substitutional Cu (Ni site) at the (101) twin boundary of NiSi in the MnP structure, 1.98 solutes per nm² of boundary by r²SCAN (remark: a lower structure may exist) -> shortest copper-silicon distance 2.31 angstrom, shortest copper-nickel distance 2.53 angstrom, net Bader charge of the Cu solute atom -0.03 e, normal expansion relative to the clean grain boundary 0.07 angstrom
Cu substituting for Si at the Σ9 (221)[1-10] symmetric tilt grain boundary in fluorite CoSi2, 2.36 solute atoms per nm² by r²SCAN -> shortest copper-silicon distance 2.25 angstrom, shortest copper-cobalt distance 2.29 angstrom, net Bader charge of the Cu solute atom -0.19 e, normal expansion relative to the clean grain boundary -0.05 angstrom